Calculated properties

With r2SCAN+rVV10, we obtain for the band of the Si-O stretch of O bonded to Hf and Si (mixed with the symmetric Hf-O stretch of O bonded to Hf and Si; motion of the slab's own bonds; the higher in wavenumber of 2 such; one mode per cell) at the reacting site before the step (O)2HfCl2* + H2O → (O)2HfCl(OH)* + HCl (earlier: HfCl4 binds at O-H and loses Cl as HCl, then the grafted group loses Cl as HCl to another O-H) on SiO2 (amorphous, surface OH: 4.1 nm⁻²) (cell covering 1.5 square nanometres) (remark: such values missed their lab check in r2SCAN+rVV10; one small patch, and a learned potential made the glass) a harmonic wavenumber of 1121 cm-1 and a harmonic wavenumber with D in place of H of 1120 cm-1.